1. tetragonal Pd₄NiPt₄ [I4/mmm, tetragonal]: hybrid DFT (HSE06) density of states within about 0.4 eV of the Fermi level 0.530 states/eV per atom, spin polarisation near the Fermi level -43.53 %, largest spin moment on one atom 1.433 μB
2. Mn2FeCo [I4/mmm], (100) surface, 5.2 Å film: hybrid DFT (HSE06) (remark: doubtful: it includes the strain energy of another functional's geometry) surface energy 0.7 J/m2